Calculated properties

With RPBE//rev-vdW-DF2, we obtain for the surface reaction MoO(OH)_ads → MoO_ads + OH_ads on tetragonal MoSi₂(112), Si termination (remark: this method puts whole depositions too far uphill) a reaction energy with each species adsorbed separately of -0.37 eV.
With rev-vdW-DF2, we obtain for *CH₃C(C)CHCCH₃ + *O → *CH₃C(C)CHCCH₂ + *OH on Ru(0001) (remark: not checked against measurements) a reaction energy with each species adsorbed separately of 0.45 eV.